{"compound": "Li2HgI4", "space_group": "#121", "system": "at 0.5 GPa", "method": "r2SCAN meta-GGA", "remark": "without LO-TO splitting", "highest zone-center phonon frequency [cm⁻¹]": 303}
{"compound": "RhIn2", "space_group": "#140", "method": "DFT (PBEsol)", "bulk modulus [GPa]": 94}
{"compound": "Na2TlInBr4", "space_group": "#10", "system": "uniaxial [100] strain of -3%", "method": "r2SCAN meta-GGA", "remark": "without LO-TO splitting", "highest zone-center phonon frequency [cm⁻¹]": 158}
{"compound": "Si6CSn5", "space_group": "#5", "method": "r2SCAN meta-GGA", "density [g/cm³]": 4.579, "mean distance to the nearest neighbour [Å]": 2.310, "lattice constant a [Å]": 12.70, "lattice constant b [Å]": 5.718, "lattice constant c [Å]": 8.132, "β of the conventional cell [°]": 108.0}
{"compound": "Na3LiZn2Ge2Se8", "space_group": "P1", "method": "r2SCAN meta-GGA", "elastic Debye temperature [K]": 185.7}
{"compound": "Ti4IrCu3", "space_group": "#99", "method": "DFT-LDA", "volume [Å³ per atom]": 14}
{"compound": "Ti8Fe2ZnCd", "space_group": "#139", "system": "uniaxial [001] strain of +1.5%", "method": "TASK", "calculated band gap [eV]": 0.0}
{"compound": "NbPd2", "space_group": "Immm", "system": "at 2 GPa", "method": "DFT-LDA", "density of states within about 0.2 eV of the Fermi level [states/eV per atom]": 0.584, "mean Fermi velocity [10⁵ m/s]": 5.820}